r2SCAN+rVV10 gives the reaction SiH2Cl2(g) → SiHCl2* + H* (dissociative adsorption) at two neighbouring rebonded atoms at a step's foot (bare Si and bare Si) on otherwise H-covered Si(001)-2×1 with rebonded SB steps (4.73 nm² cell) a length of the new Si-Si bond in the product of 2.33 Å and a length of the new H-Si bond in the product of 1.49 Å.
r2SCAN+rVV10 gives the reaction SiH2Cl2(g) → SiHCl2* + H* (dissociative adsorption; SiHCl2 goes to the Si atom and H to the C atom) at an atom of a step's edge and the lower terrace's nearest (bare Si and bare C) on otherwise hydrogen-covered (000-1) face of 4H-SiC with bilayer steps (surface cell area 2.62 nm²) a length of the new Si-Si bond in the product of 2.41 Å and a length of the new H-C bond in the product of 1.10 Å.